Q: What does r2SCAN+rVV10 give for NiCoCrNbO6 (R3)?
A: The maximum local magnetic moment is 2.48 μ_B, the saturation magnetisation μ_0M_s is 0.46 T and the energy of the lowest non-ferromagnetic order relative to the ferromagnetic state is -45 meV per magnetic atom.

Q: What does r2SCAN give for Pb2Zr11N10 (P-3m1)?
A: The equilibrium crystal shape (ECS) elongation is 1, the proportion of the equilibrium particle surface occupied by the dominant facet type is 90 % and the average surface energy γ_avg of the Wulff particle is 0.26 J/m².

Q: What does r2SCAN give for Li5MgNbP4 (Pmmn)?
A: The total magnetic moment per atom is 0.00 μ_B/atom.

Task: estimate the r2SCAN+rVV10 result for Mg19Sb13 (P2/m).
Answer: B0 22 GPa